First-principles data

A C_O-C_O pair in monoclinic Ga2O3 (charge +1, spin 1/2, on the O site with 3 Ga at a mean 1.91 Å and the O site with 3 Ga at a mean 1.91 Å, about Ci symmetry, nucleus: O with 4 Ga at 1.90 to 2.11 Å, 3.18 Å from the atom with the most spin, mean of 2 alike) was studied in PBEsol on HSE06 geometries, where its isotropic ¹⁷O hyperfine coupling a equals -10.9 MHz, its axial ¹⁷O hyperfine coupling b (A∥ = a + 2b) equals -2.47 MHz, its quadrupole coupling eQVzz/h of ¹⁷O equals -2.50 MHz and its net spin on the atom (in its Voronoi cell) equals 0.017 electrons.
A F_O-Mg_Hf pair in HfO2 [Pca21, no. 29] (charge 0, spin 1/2, on the O site with 3 Hf at a mean 2.10 Å, about C1 symmetry, nucleus: O with 2 Hf at 2.00 to 2.09 Å and 1 Mg at 2.16 Å, 2.62 Å from the atom with the most spin) was studied in r²SCAN on HSE06 geometries (remark: this charge is never the stable one; the electron may be partly the host's own; in a test radical the isotropic part was over 25% off the all-electron value), where its isotropic ¹⁷O hyperfine coupling a equals -14.4 MHz and its axial ¹⁷O hyperfine coupling b (A∥ = a + 2b) equals -13.0 MHz.
Within DD-PBE0 on HSE06 geometries, a C_O-Sr_Zr pair in monoclinic ZrO2 [P21/c, no. 14] (charge +1, spin 1/2, on the O site with 3 Zr at a mean 2.09 Å, about C1 symmetry, nucleus: O with 4 Zr at 2.09 to 2.35 Å, 2.58 Å from the atom with the most spin) (remark: this charge is never the stable one) is found to have an isotropic ¹⁷O hyperfine coupling a of -2.95 MHz, an axial ¹⁷O hyperfine coupling b (A∥ = a + 2b) of -2.40 MHz, a quadrupole coupling eQVzz/h of ¹⁷O of -1.23 MHz and a net spin on the atom (in its Voronoi cell) of 0.019 electrons.
Ga on Al's site next to Ge on Al's site in α-Al2O3 [R-3c] (charge 0, spin 1/2, about C3 symmetry, nucleus: O with 4 Al at 1.84 to 1.99 Å, 4.19 Å from the atom with the most spin, mean of 3 alike) was studied in DD-PBE0 on HSE06 geometries (remark: this charge is never the stable one), where its isotropic ¹⁷O hyperfine coupling a equals -5.49 MHz, its axial ¹⁷O hyperfine coupling b (A∥ = a + 2b) equals -0.79 MHz, its quadrupole coupling eQVzz/h of ¹⁷O equals 2.21 MHz and its net spin on the atom (in its Voronoi cell) equals 0.005 electrons.